Within HSE, a-Ga2O3 with interstitial O (at a site where it rests at charge 0 as a peroxide ion, with O bonded to Ga at 1.86 Å, Ga at 2.16 Å, and O bonded to Ga at 1.90 Å, Ga at 2.16 Å) (remark: a learned potential made the glass; not checked against measurements, and a related check on crystals missed; a single hole may be bound too weakly; one site in one model) is found to have an effective correlation energy U of -1.33 eV.

an interstitial O2 molecule in amorphous In2O3 (at a site beside a void where it rests at charge 0 as a triplet O2 molecule, with O bonded to no metal, and O bonded to no metal) was studied in HISS (remark: a learned potential made the glass; not checked against measurements, and a related check on crystals missed; one site in one model), where its effective correlation energy U equals 0.71 eV.

a single N-for-O substitution in an amorphous InGaZnO4 model obtained by cooling at 270 K ps⁻¹ (at an O site originally bonded to Ga at 1.84 Å, Zn at 1.98 Å, Zn at 2.15 Å, In at 2.20 Å) was studied in DD-PBE0 (remark: a learned potential made the glass; not checked against measurements, and a related check on crystals missed; a single hole may be bound too weakly; one site in one model), where its effective correlation energy U equals 0.27 eV.

Within HISS, interstitial O in amorphous In-Zn-O with an In/Zn atomic ratio of 1/1 (at a site where it rests at charge 0 as a peroxide ion, with O bonded to Zn at 1.94 Å, In at 2.22 Å, Zn at 2.38 Å, and O bonded to Zn at 1.95 Å, In at 2.28 Å, Zn at 2.47 Å) (remark: a learned potential made the glass; not checked against measurements, and a related check on crystals missed; a single hole may be bound too weakly; one site in one model) is found to have an effective correlation energy U of -1.17 eV.